When an N vacancy with added F near the interface of Si3N4 on the polar faces of GaN (a-Si3N4/GaN(0001) Ga-face, interface 1, 1.5 Å into the a-Si3N4) is calculated with r2SCAN meta-GGA (remark: one site in one model; shallow levels aren't counted; the defect moves or rebonds away from this site), the stable charge with the Fermi level at the VBM of GaN is 2 e and the stable charge with the Fermi level at the CBM of GaN is 0.00 e.
When oxygen vacancy near the interface of (0001)-oriented GaN with Al2O3 (a-Al2O3/GaN(0001) Ga-face, interface 1, 4.8 Å into the a-Al2O3) is calculated with HISS (remark: one site in one model; shallow levels aren't counted; a lower state of another sort isn't counted; a lower structure may be missing), the stable charge with the Fermi level at the VBM of GaN is 2 e and the stable charge with the Fermi level at the CBM of GaN is 0.00 e.